According to PET-OMAD-S (machine-learned potential), ordered K<sub>0.25</sub>Na<sub>0.75</sub> in #225 has a shear modulus (VRH average) of 1.78 GPa, a Hill-averaged Young's modulus of 4.88 GPa, a ΔH<sub>mix</sub> from the Im-3m end members K and Na of 22.08 meV atom⁻¹ and a Poisson's ratio from the Hill-averaged bulk and shear moduli of 0.371.
At the PET-OMat-S (machine-learned potential) level, AlIn<sub>2</sub>NP<sub>2</sub> in #156 shows a shear modulus (VRH average) of 35.73 GPa, a Hill-averaged Young's modulus of 92.85 GPa, a C<sub>11</sub> of 128.4 GPa, a C<sub>12</sub> of 49.38 GPa, a C<sub>13</sub> of 46.61 GPa and a C<sub>33</sub> of 154.5 GPa.
According to MACE-MPA-0 (machine-learned potential), In4GaSb5 in Imm2 has a shear modulus (VRH average) of 18.90 GPa, a Hill-averaged Young's modulus of 49.34 GPa, a Poisson's ratio from the Hill-averaged bulk and shear moduli of 0.305, a Vickers hardness (empirical model) of 2.854 GPa, a longitudinal acoustic velocity (polycrystalline average) of 3.523 km/s and a polycrystalline shear wave velocity of 1.865 km/s.
At the MACE-MPA-0+D3(BJ) (machine-learned potential) level, ZnSnAsP in Cc shows a shear modulus (VRH average) of 29.72 GPa, a Hill-averaged Young's modulus of 78.74 GPa, an ω<sub>max</sub>(Γ) of the simulation cell of 332.3 cm⁻¹, an energy relative to the composition-weighted average of ZnSnAs<sub>2</sub> and ZnSnP<sub>2</sub> in their I-42d forms of -0.663 meV atom⁻¹, a Poisson's ratio from the Hill-averaged bulk and shear moduli of 0.325 and a longitudinal acoustic velocity (polycrystalline average) of 4.761 km/s.